The reaction GeH3SiH3(g) → GeH3* + SiH3* (dissociative adsorption) at two neighbouring rebonded atoms at a step's foot (bare Si and bare Si) on stepped Si(001)-(2×1) with rebonded SB steps, H-terminated except at the reaction site (4.73 nm² simulation cell) was studied in HSE06-D3(BJ)//r²SCAN+rVV10 (remark: r2SCAN+rVV10 missed its lab check on barriers; other bonds change too; the product isn't quite the equation's), where its reverse activation barrier Ea(rev) equals 1.15 eV.